Formula & Space group & System & Functional & Remark & Result & lab value \\
\hline
Fe2Zr2CSi2 & C2/m & (100) surface, 7.9 Å film & PBEsol & - & calculated band gap 0.0 eV & - \\
(110) orthorhombic CaRhBi surface & Pnma & 7.9 Å thick layer & HSE06 & - & density of states within about 0.2 eV of the Fermi level 0.580 states/eV per atom & - \\
orthorhombic CrSi$_2$ & Fddd & - & LAK & doubtful: the gap is so narrow that the bands may be inverted & hole mass (harmonic mean over directions) 1.161 m_e & CrSi2 (C40, P6222): hole mass 5 m_e (density-of-states, approximate) \\
(11$\bar{2}$0) trigonal Mn$_2$Rh$_3$Ge surface & P$\bar{3}$m1 & 8.5 Å thick layer & BEEF-vdW & - & work function 4.8 eV & - \\